## ordered Hf0.25Ti0.75O2 (C222), biaxially strained by -1.5% in the (100) plane
GGA-PBEsol results
maximum first-shell O–neighbour separation r_max: 2.088 Å
perpendicular strain ε⊥ along the (100) normal: 1.720 %